Simulation summary

compound, symmetry, case, functional, surface energy [J/m²]
orthorhombic Ga2Al3As4Sb (010), "Imm2, orthorhombic", 8.2 Å thick film, r2SCAN, 0.7